Calculated properties

Q: What does r2SCAN give for monoclinic Ag2Ca2Ge (#12)?
A: The reflectance (450 nm) is 52 %, the reflectance (550 nm) is 50 %, the reflectance (633 nm) is 51 % and the reflectance (650 nm) is 51 %.

Task: estimate the r2SCAN result for orthorhombic Ca4N4Se (#62).
Answer: nearest neighbours (N–N) 1.30 Å, nearest neighbours (Ca–N) 2.20 Å and nearest neighbours (Ca–Se) 2.96 Å

Q: What does r2SCAN give for tetragonal Pt4MnLa2Ge3 (#115)?
A: The net moment is 0.00 μB per atom.

Q: What does r2SCAN+rVV10 give for monoclinic C4H6N4 (#15)?
A: The hole mass (at 5° from [101]) is 1.9 m_e, the hole mass (along b) is 11 m_e and the hole mass (at 15° from [10−1]) is 11 m_e.